First-principles data

0.25 ML O(fcc)/Ir(111)-(2×2), surface Ir atom (bonded to 9 Ir, and to P of the adsorbate; 1.1 Å below the adsorbate-free surface's top heavy atom) beside intact adsorbed PH3, surface coverage 0.98 nm⁻²
functional: PBEsol ΔSCF on r²SCAN+rVV10 geometries
remark: its lab check passed, but had no case like this; at best metastable, as a reacted form is lower
Ir 4f7/2 core-level binding energy relative to EF (calibrated against one experimental peak): 60.55 eV
Ir 4f7/2 binding energy shift relative to the substrate peak: -0.26 eV